DFT results

We ran DFT (PBEsol) on monoclinic TiTaSi₄ (space group P2/c, #13) and found that its cell length a is 4.759 Å, its unit cell dimension b is 8.564 Å, its c is 4.761 Å and its β (conventional cell) is 119.7 °.

We ran DFT (PBE) on a Sn-for-Al substitution (Sn_Al) (next to 1 As and 3 Sb) in trigonal Al₃Sb₂As (space group P3m1, #156) (1/12 substitution) and found that its cell length a is 4.321 Å, its c is 10.54 Å, its doped-site bond distance d_avg, averaged over the 4 nearest neighbours is 2.787 Å and its relative change in volume per atom is 2.009 %.